Q: What does harmonic transition-state theory on optB88-vdW//rev-vdW-DF2 give for the reaction cyclo[CCCHCHCH]* → CCHCHCHC* on Si-terminated C49-TiSi2(021) (axes a < c < b) (remark: the same calculation in rev-vdW-DF2 missed its lab check on barriers; a much lower path may exist)?
A: The log10 of the forward rate constant in s⁻¹ at 200 °C is -0.6, the log10 of the forward rate constant in s⁻¹ at 300 °C is 2.0, the log10 of the forward rate constant in s⁻¹ at 400 °C is 3.8 and the log10 k_b(300 °C) in s⁻¹, backward reaction is 3.5.

Task: estimate the rev-vdW-DF2 result for the reaction Ni(EtCp)* → Ni(cyclo[C(CHCH3)CHCHCHCH])* + H* on Si-terminated NiSi2(111).
Answer: C–H distance in the transition state, breaking bond 1.63 Å, ν‡ (magnitude of the imaginary frequency, fixed slab) 438 cm^-1, net charge on the adsorbate at the saddle point (Bader partitioning) -0.57 e and zero-point energy contribution to the forward activation barrier -0.17 eV